Calculated properties

PBEsol+DMFT predicts that a substitutional Al impurity at the Ni site in Rh2PtNi [P4/mmm] (1 of 8 replaced) has a largest lasting magnetic moment of any d shell in the paramagnetic regime of 0.366 μ_B and a maximum equal-time d-shell moment of 1.284 μ_B. PBEsol+DMFT predicts that Pt substituting for Ru in MgRuFeP2 [I-4m2] (1 in 5) has a largest lasting magnetic moment of any d shell in the paramagnetic regime of 0.217 μ_B and a maximum equal-time d-shell moment of 1.673 μ_B. PBEsol+DMFT gives a neutral missing Ni atom (site 3 of 3) in Ca2Ni3P4 [P-4m2] (36-atom supercell) a largest lasting magnetic moment of any d shell in the paramagnetic regime of 0.069 μ_B and a maximum equal-time d-shell moment of 0.986 μ_B. PBEsol+DMFT predicts that RhClI2 [C2/m] has a largest lasting magnetic moment of any d shell in the paramagnetic regime of 0.021 μ_B and a maximum equal-time d-shell moment of 1.134 μ_B. PBEsol+DMFT predicts that RhCo4Al5 [P4/mmm] has a largest lasting magnetic moment of any d shell in the paramagnetic regime of 0.181 μ_B and a maximum equal-time d-shell moment of 1.329 μ_B. PBEsol+DMFT predicts that a (10-10)-oriented slab of CoNiGe (≈11-Å-thick layer with the outermost Co substituted by Pt, indices in the ordered crystal's lattice basis) has a largest lasting magnetic moment of any d shell in the paramagnetic regime of 0.320 μ_B, a maximum equal-time d-shell moment of 1.417 μ_B and a quasiparticle mass renormalization of 1.519. PBEsol+DMFT predicts that the (001) surface of NiTa2O6 [P42/mnm] (9.0 Å film) has a largest lasting magnetic moment of any d shell in the paramagnetic regime of 1.939 μ_B and a maximum equal-time d-shell moment of 1.962 μ_B. PBEsol+DMFT predicts that a (001)-oriented slab of TaRh (t_film ≈ 11 Å, surface ∥ parent {0001}_hex, Cu replacing the outermost Rh) has a largest lasting magnetic moment of any d shell in the paramagnetic regime of 0.053 μ_B, a maximum equal-time d-shell moment of 1.263 μ_B and a quasiparticle mass renormalization of 1.016. PBEsol+DMFT gives a 2D sheet of vanadium trichloride [C2/m] (1L) a largest lasting magnetic moment of any d shell in the paramagnetic regime of 2.021 μ_B and a maximum equal-time d-shell moment of 2.252 μ_B. PBEsol+DMFT gives a neutral missing Ti atom (site 1 of 2) in Ti2Ta2CoAl7 [Imm2] (24-atom supercell) a largest lasting magnetic moment of any d shell in the paramagnetic regime of 0.394 μ_B and a maximum equal-time d-shell moment of 1.631 μ_B. PBEsol+DMFT gives a substitutional Pb impurity at the Mn site in Sr2Mn2O5 [Pbam] (1 of 8 replaced) (remark: not the ground state) a largest lasting magnetic moment of any d shell in the paramagnetic regime of 3.866 μ_B and a maximum equal-time d-shell moment of 3.969 μ_B. PBEsol+DMFT gives a neutral S vacancy in TiPtSTe3 [P3m1] (24-atom cell) a largest lasting magnetic moment of any d shell in the paramagnetic regime of 0.490 μ_B and a maximum equal-time d-shell moment of 1.592 μ_B. PBEsol+DMFT gives the (101) facet of TiNb2Ga4 [I4/mmm] (t_film = 8.4 Å) a largest lasting magnetic moment of any d shell in the paramagnetic regime of 0.217 μ_B, a maximum equal-time d-shell moment of 1.773 μ_B and a quasiparticle mass renormalization of 1.173. PBEsol+DMFT gives NiAu3As8 [R-3] a largest lasting magnetic moment of any d shell in the paramagnetic regime of 0.077 μ_B and a maximum equal-time d-shell moment of 1.037 μ_B. PBEsol+DMFT predicts that Sr2CuO2ClI [I4mm] has a largest lasting magnetic moment of any d shell in the paramagnetic regime of 0.820 μ_B and a maximum equal-time d-shell moment of 0.925 μ_B. PBEsol+DMFT predicts that a substitutional P impurity at the O site (site 2 of 2) in CaNi4O8 [R-3m] (with 12.5% phosphorus) (remark: doubtful: the cells may differ in a second way, such as a distortion that only some of them made, so their differences needn't come from the stated change) has a largest lasting magnetic moment of any d shell in the paramagnetic regime of 0.937 μ_B and a maximum equal-time d-shell moment of 1.370 μ_B. PBEsol+DMFT gives a substitutional Rh impurity at the Zn site in zinc-blende ZnS (with 3.7% rhodium) a largest lasting magnetic moment of any d shell in the paramagnetic regime of 2.300 μ_B and a maximum equal-time d-shell moment of 2.417 μ_B. PBEsol+DMFT predicts that FeW15B8 [Imm2] has a largest lasting magnetic moment of any d shell in the paramagnetic regime of 0.909 μ_B and a maximum equal-time d-shell moment of 1.993 μ_B. PBEsol+DMFT predicts that D03 triiron silicide has a largest lasting magnetic moment of any d shell in the paramagnetic regime of 2.354 μ_B and a maximum equal-time d-shell moment of 2.616 μ_B. PBEsol+DMFT predicts that the (101) surface of GdFe2B2 [I4/mmm] (6.7 Å film) has a largest lasting magnetic moment of any d shell in the paramagnetic regime of 1.165 μ_B and a maximum equal-time d-shell moment of 1.974 μ_B. PBEsol+DMFT predicts that SrRu2O6 [P-31m] has a largest lasting magnetic moment of any d shell in the paramagnetic regime of 0.834 μ_B and a maximum equal-time d-shell moment of 1.869 μ_B. PBEsol+DMFT predicts that LaFeSi [P4/nmm] has a largest lasting magnetic moment of any d shell in the paramagnetic regime of 0.291 μ_B, a maximum equal-time d-shell moment of 1.721 μ_B and a quasiparticle mass renormalization of 1.259. PBEsol+DMFT gives a sheet of MnAs2F12 [P-1] (2 layers) a largest lasting magnetic moment of any d shell in the paramagnetic regime of 4.916 μ_B and a maximum equal-time d-shell moment of 4.925 μ_B. PBEsol+DMFT predicts that the (110) facet of RuFeRhGa [F-43m] (t_film = 6.3 Å) has a largest lasting magnetic moment of any d shell in the paramagnetic regime of 2.809 μ_B and a maximum equal-time d-shell moment of 2.981 μ_B. PBEsol+DMFT predicts that CrPtPdNi [F222] has a largest lasting magnetic moment of any d shell in the paramagnetic regime of 3.177 μ_B and a maximum equal-time d-shell moment of 3.520 μ_B. PBEsol+DMFT gives a neutral interstitial He atom in BaCoS2O8 [C2/m] (36-atom supercell) a largest lasting magnetic moment of any d shell in the paramagnetic regime of 2.876 μ_B and a maximum equal-time d-shell moment of 2.898 μ_B. PBEsol+DMFT predicts that Fe substituting for Al (site 2 of 2) in D022 NbAl3 [I4/mmm] (1 in 27) has a largest lasting magnetic moment of any d shell in the paramagnetic regime of 2.324 μ_B and a maximum equal-time d-shell moment of 2.580 μ_B. PBEsol+DMFT gives the (101) facet of ZrCo2Ni4 [I4/mmm] (t_film = 3.7 Å) a largest lasting magnetic moment of any d shell in the paramagnetic regime of 1.181 μ_B, a maximum equal-time d-shell moment of 1.720 μ_B and a quasiparticle mass renormalization of 2.699. PBEsol+DMFT gives a substitutional Bi impurity at the Rh site in BaSr2RhO5 [Immm] (1 of 4 replaced) a largest lasting magnetic moment of any d shell in the paramagnetic regime of 0.040 μ_B and a maximum equal-time d-shell moment of 1.052 μ_B. PBEsol+DMFT gives α-VIr [Cmmm] a largest lasting magnetic moment of any d shell in the paramagnetic regime of 0.286 μ_B, a maximum equal-time d-shell moment of 1.839 μ_B and a quasiparticle mass renormalization of 1.337. PBEsol+DMFT predicts that a (110)-oriented slab of HfFeRhAl (ca. 9 Å thick, outermost aluminum exchanged for gallium) has a largest lasting magnetic moment of any d shell in the paramagnetic regime of 1.088 μ_B, a maximum equal-time d-shell moment of 2.004 μ_B and a quasiparticle mass renormalization of 1.760. PBEsol+DMFT predicts that a neutral Al vacancy (next to 10 Al and 2 Cr) in CrAl8 [I4/mmm] (27-atom cell) has a largest lasting magnetic moment of any d shell in the paramagnetic regime of 2.819 μ_B and a maximum equal-time d-shell moment of 3.237 μ_B.